Simulation summary

* MgO (Fm-3m), Mn on Mg's site, charge +1, spin 2, about D4h symmetry, nucleus: Mg with 6 O at 2.07 to 2.11 Å, 4.24 Å from the atom with the most spin, mean of 2 alike: DD-PBE0 on HSE06 geometries ²⁵Mg nuclear quadrupole coupling constant -1.79 MHz, N↑ − N↓ in the atom's Voronoi cell 0.004 electrons